[PET-OMat] monoclinic Al6Ni5O14 (space group C2/m), temperature: 1600: spread in axial thermal expansivity (largest minus smallest) from 300 to 1600 K, by molecular dynamics with a foundation-model potential = 2.9 10⁻⁶/K